formula & space group & functional & result & measured \\
\hline
cubic ZnNi$_4$GeO$_8$ & F$\bar{4}$3m, No. 216 & r²SCAN+U & volume 10.0 Å³ per atom & - \\
Mn2TiVO6 & P1 & r²SCAN+U & largest atomic moment 4.11 μB; magnetisation 0.11 T; lead of parallel spins over the best other order -13 meV per magnetic atom & - \\
hexagonal CsNbCl$_3$ & P$\bar{6}$m2, No. 187 & r²SCAN+rVV10 & calculated band gap 1.43 eV & - \\
tetragonal ScPt$_2$Al$_4$ & P4/mmm, No. 123 & PBE & formation energy -0.92 eV per atom & - \\
tetragonal Cs$_3$InH$_6$ & I4/m, No. 87 & r2SCAN & calculated least direct gap 3.02 eV & - \\
triclinic NaCuFe$_2$S$_4$ & P$\bar{1}$, No. 2 & r2SCAN & volume 20.2 Å³ per atom & - \\
LuOBr & R-3m & HSE06 & calculated least direct gap 5.16 eV & - \\
monoclinic AlWF$_6$ & C2/m, No. 12 & r²SCAN+U & net magnetic moment 0.38 μB per atom & - \\
tetragonal Bi$_2$NiO$_2$F$_4$ & I4/mmm, No. 139 & r2SCAN & calculated band gap 1.77 eV & - \\
La2O3 & Pnma & HSE06 & calculated least direct gap 4.07 eV & La2O3 (C-form, Ia-3): optical gap = 5.6 eV (film, onset of strong absorption, UV absorption edge) \\
monoclinic SrPbO$_2$ & C2/c, No. 15 & HSE06 & calculated band gap 2.24 eV & - \\
hexagonal Sc$_2$Pd & P$\bar{6}$2m, No. 189 & PBE & net magnetic moment 0.00 μB per atom & - \\